HISS run on Ni3Ge (space group I4/mmm) finished: average DOS within approximately ±0.2 eV of the Fermi level = 0.317 states/eV per atom, average electron speed at the Fermi level = 7.599 10⁵ m/s
DFT-r2SCAN run on YIn2AlN4 (space group Pm) finished: theoretical band gap = 1.07 eV
HISS run on γ-CuTi-type TiAg, [110] axis strained uniaxially by +2.4% finished: theoretical band gap = 0.00 eV
DFT-HSE06 run on CrB-type NbB, +1.5% isotropic strain within the (010) plane finished: lowest optical-branch frequency at the BZ center (negative for an imaginary mode) = 205.2 1/cm
r2SCAN+D3(BJ) run on ordered KLiSe0.5Te0.5 (space group P4mm), [110] axis strained uniaxially by +2.4% finished: lowest optical-branch frequency at the BZ center (negative for an imaginary mode) = 80.87 1/cm, average electronic part of the relative permittivity = 3.942, orientationally averaged refractive index in the long-wavelength limit = 1.985
PET-OMat-S (machine-learned potential) run on LaNiCu2 (space group R3m) finished: second-order elastic constant C44 = 16.60 GPa, isotropic Poisson ratio (VRH) = 0.352, polycrystalline longitudinal sound velocity = 3.909 km/s, polycrystalline shear wave velocity = 1.866 km/s, Debye temperature from elastic constants = 237.7 K
DFT-HSE06 run on CaYPd6Au4 (space group Immm) (remark: doubtful: the cell and its end members may not have kept one structure) finished: CaPd3Au2–YPd3Au2 mixing energy (P6/mmm endmembers as reference) = -3.122 meV atom⁻¹
PBEsol+U+D3(BJ)-ATM run on BeZn2S3 (space group P3m1), at 1 gigapascals finished: V/N = 17.1 Å³/atom